First-principles data

[PBEsol on HSE06 geometries] pseudomorphic In0.5Ga0.5P layer on a GaAs(001) substrate, mean line of the regular In atoms inside the In0.5Ga0.5P in a stack (remark: one small model of the interface; the alloy is an ordered stand-in): σ of the initial-state In 3d core-level shifts over atoms = 0.01 eV
[PBEsol on HSE06 geometries] Al2O3 on In0.5Ga0.5As(110), mean line of the regular In atoms inside the In0.5Ga0.5As in a stack (remark: one small model of the interface; the alloy is an ordered stand-in): σ of the initial-state In 3d core-level shifts over atoms = 0.06 eV